Within the study of doping limits (r2SCAN+rVV10, against HSE06's band edges), BaIn2Te4 (space group I422) is found to have an n-type Fermi-level pinning position below the conduction band edge of -0.34 eV, a p-type pinning energy relative to the VBM of 0.36 eV and a lesser of the p-type doping limit above EV and the n-type doping limit below EC of -0.34 eV.
Within the study of doping limits (r2SCAN+rVV10, against HSE06's band edges), Cd₂Si₂SbAs₃ (space group C2) is found to have an n-type Fermi-level pinning position below the conduction band edge of 0.00 eV, a p-type pinning energy relative to the VBM of -0.31 eV and a lesser of the p-type doping limit above EV and the n-type doping limit below EC of -0.31 eV.
Zn₂GeS₄ (space group I4̄2m) was studied in the study of doping limits (r2SCAN, against HSE06's band edges), where its n-type Fermi-level pinning position below the conduction band edge equals 0.96 eV and its p-type pinning energy relative to the VBM equals 0.79 eV.
SrGeSe₂ (space group Pmc2₁) was studied in the study of doping limits (r2SCAN, against HSE06's band edges), where its n-type Fermi-level pinning position below the conduction band edge equals -0.065 eV and its p-type pinning energy relative to the VBM equals -0.05 eV.